Compound; Space group; Case; Method; Remark; Result
SnGe₄Pb; P3m1; -; PET-OMAD-S (machine-learned potential); without LO-TO splitting; highest phonon wavenumber at q = 0 (without LO–TO splitting) 247 cm-1
ordered Hf₀.₅Zr₁.₅Ag; P4mm; -; r²SCAN; without LO-TO splitting; highest phonon wavenumber at q = 0 (without LO–TO splitting) 205 cm-1
Fe5Ni; P4/mmm; -1.5% uniaxial strain along [001]; rev-vdW-DF2; not the ground state; "N(E) within ~0.2 eV of E_F 0.940 states/eV per atom; spin polarisation near the Fermi level -25.34 %; maximum local spin moment 2.453 Bohr magnetons"
AgPt₂Zn; I-4m2; -; GGA-PBEsol; -; lowest ω_opt(Γ) (< 0 if imaginary) 109.2 cm-1